Simulation summary

We ran LAK on r²SCAN geometries on a Zn atom (bonded to 4 O at 1.93 to 2.02 Å) (the lower in coupling of 2 such) in amorphous In-Ga-Zn oxide (In:Ga:Zn = 1:3:6) (defect-free, quenched sample 7) (remark: such values missed their lab check; a learned potential made the glass) and found that its electric quadrupole interaction constant C_Q(⁶⁷Zn) is 10.3 MHz. We ran LAK on r²SCAN geometries on a Zn atom (bonded to 3 O and 1 H; to 4 O without the defect; 1.74 Å from the defect) at an O vacancy holding one H (charge -1; as H on metal; the missing O was bonded to 1 In and 3 Zn; nearest metals Zn at 1.7 Å, Zn at 1.9 Å, Zn at 2.0 Å, In at 2.4 Å and Zn at 3.6 Å) in a-In–Ga–Zn–O with cation ratio In:Ga:Zn = 1:1:4 (remark: such values missed their lab check; a learned potential made the glass; it may ionize in a larger cell; metals trap two of the electrons, and in HSE06 such forms are almost never as stable as charge +1; includes a lasting rearrangement of the glass) and found that its electric quadrupole interaction constant C_Q(⁶⁷Zn) is -24.5 MHz. We ran HSE06 on r²SCAN geometries on a Zn atom (bonded to 4 O; 3.59 Å from the defect) (the lower in coupling of 2 such) at an O vacancy (charge +2; the missing O was bonded to 1 In and 3 Zn; nearest metals Zn at 2.4 Å, Zn at 2.5 Å, Zn at 2.7 Å, Zn at 3.1 Å and In at 3.1 Å) in amorphous In-Zn mixed oxide with a molar In-to-Zn ratio of 1:5 (remark: such values missed their lab check; a learned potential made the glass; includes a lasting rearrangement of the glass) and found that its electric quadrupole interaction constant C_Q(⁶⁷Zn) is 13.7 MHz. When a Zn atom (bonded to 3 O and 1 H; to 4 O without the defect; 1.96 Å from the defect) at an O vacancy holding one H (charge -1; as H on metal; the missing O was bonded to 1 In, 1 Ga and 1 Zn; nearest metals Ga at 1.8 Å, Zn at 2.1 Å, In at 2.6 Å, Zn at 3.0 Å and Ga at 3.2 Å) in a-In–Ga–Zn–O with cation ratio In:Ga:Zn = 1:2:1 is calculated with HSE06 on r²SCAN geometries (remark: such values missed their lab check; a learned potential made the glass; it may ionize in a larger cell; metals trap two of the electrons, and in HSE06 such forms are almost never as stable as charge +1), the electric quadrupole interaction constant C_Q(⁶⁷Zn) is 33.8 MHz. We ran LAK on r²SCAN geometries on a Zn atom (bonded to 4 O at 1.85 to 2.37 Å) in amorphous Ga-Zn mixed oxide with a molar Ga-to-Zn ratio of 1:5 (defect-free quenched configuration #6) (remark: such values missed their lab check; a learned potential made the glass) and found that its electric quadrupole interaction constant C_Q(⁶⁷Zn) is -40.4 MHz. We ran DFT-r2SCAN on a Zn atom (bonded to 4 O; 2.65 Å from the defect) at interstitial H (charge -1; as a hydroxyl; nearest metals Zn at 2.5 Å, Zn at 2.6 Å, Zn at 2.7 Å, Zn at 2.8 Å and Zn at 2.9 Å) in amorphous In-Zn mixed oxide with a molar In-to-Zn ratio of 1:2 (remark: such values missed their lab check; a learned potential made the glass; it may ionize in a larger cell; metals trap two of the electrons, and in HSE06 such forms are almost never as stable as charge +1; includes a lasting rearrangement of the glass) and found that its electric quadrupole interaction constant C_Q(⁶⁷Zn) is 26.8 MHz and its asymmetry parameter of the nuclear quadrupole interaction is 0.46. When a Zn atom (bonded to 4 O; 3.11 Å from the defect) at interstitial H (charge -1; as H on metal; nearest metals Zn at 1.5 Å, Zn at 1.8 Å, Zn at 2.1 Å, Zn at 2.7 Å and Zn at 3.1 Å) in amorphous In-Zn mixed oxide with a molar In-to-Zn ratio of 1:3 is calculated with LAK on r²SCAN geometries (remark: such values missed their lab check; a learned potential made the glass; usually not the lowest form at this charge; the sign means little, as η is near 1), the electric quadrupole interaction constant C_Q(⁶⁷Zn) is 14.7 MHz. When a Zn atom (bonded to 5 O; 2.51 Å from the defect) at an O vacancy holding one H (charge +1; as H on metal; the missing O was bonded to 1 In, 2 Ga and 1 Zn; nearest metals Ga at 1.9 Å, In at 2.4 Å, Zn at 2.5 Å, Ga at 2.6 Å and Ga at 3.5 Å) in a-In–Ga–Zn–O with cation ratio In:Ga:Zn = 3:2:1 is calculated with DFT-r2SCAN (remark: such values missed their lab check; a learned potential made the glass), the electric quadrupole interaction constant C_Q(⁶⁷Zn) is 26.1 MHz and the asymmetry parameter of the nuclear quadrupole interaction is 0.43. We ran r²SCAN with semicore states on a Zn atom (bonded to 4 O at 1.89 to 2.07 Å) in a-In–Ga–Zn–O with cation ratio In:Ga:Zn = 5:1:6 (defect-free quenched configuration #7) (remark: such values missed their lab check; a learned potential made the glass) and found that its electric quadrupole interaction constant C_Q(⁶⁷Zn) is -18.1 MHz. We ran LAK on r²SCAN geometries on a Zn atom (bonded to 4 O; 2.56 Å from the defect) at interstitial H (charge +1; as a hydroxyl; nearest metals Zn at 2.3 Å, Zn at 2.6 Å, In at 2.7 Å, Ga at 2.7 Å and Zn at 2.7 Å) in amorphous InGaZnO4 (cooled at 270 K/ps) (remark: such values missed their lab check; a learned potential made the glass; the sign means little, as η is near 1) and found that its electric quadrupole interaction constant C_Q(⁶⁷Zn) is 44.4 MHz. When a Zn atom (bonded to 4 O at 1.97 to 2.00 Å) in amorphous Ga-Zn oxide (Ga:Zn = 1:2) (defect-free, quenched sample 6) is calculated with LAK on r²SCAN geometries (remark: such values missed their lab check; a learned potential made the glass), the electric quadrupole interaction constant C_Q(⁶⁷Zn) is -13.9 MHz. When a Zn atom (bonded to 4 O; 3.74 Å from the defect) at interstitial H (charge -1; as H on metal; nearest metals Zn at 1.7 Å, Ga at 1.8 Å, In at 2.6 Å, Ga at 3.0 Å and Zn at 3.0 Å) in a-In–Ga–Zn–O with cation ratio In:Ga:Zn = 2:1:3 is calculated with DFT-r2SCAN (remark: such values missed their lab check; a learned potential made the glass; usually not the lowest form at this charge), the electric quadrupole interaction constant C_Q(⁶⁷Zn) is 21.3 MHz and the asymmetry parameter of the nuclear quadrupole interaction is 0.80. When a Zn atom (bonded to 3 O and 1 H; to 4 O without the defect; 1.79 Å from the defect) at an O vacancy with one H 2.2 Å away (charge -1; as H on metal; the missing O was bonded to 2 Ga and 1 Zn; the metals nearest to the vacant site are Ga at 1.6 Å, Ga at 1.7 Å, Zn at 2.4 Å, Ga at 3.0 Å and Ga at 3.1 Å) in amorphous Ga-Zn mixed oxide with a molar Ga-to-Zn ratio of 5:1 is calculated with DFT-r2SCAN (remark: such values missed their lab check; a learned potential made the glass; metals trap two of the electrons), the electric quadrupole interaction constant C_Q(⁶⁷Zn) is -24.7 MHz and the asymmetry parameter of the nuclear quadrupole interaction is 0.63. We ran r²SCAN with semicore states on a Zn atom (bonded to 4 O at 1.92 to 2.12 Å) in amorphous Ga-Zn mixed oxide with a molar Ga-to-Zn ratio of 1:1 (defect-free quenched configuration #7) (remark: such values missed their lab check; a learned potential made the glass) and found that its electric quadrupole interaction constant C_Q(⁶⁷Zn) is -21.7 MHz. When a Zn atom (bonded to 4 O at 1.93 to 2.05 Å) in amorphous In-Zn mixed oxide with a molar In-to-Zn ratio of 1:1 (defect-free quenched configuration #6) is calculated with LAK on r²SCAN geometries (remark: such values missed their lab check; a learned potential made the glass), the electric quadrupole interaction constant C_Q(⁶⁷Zn) is 18.0 MHz.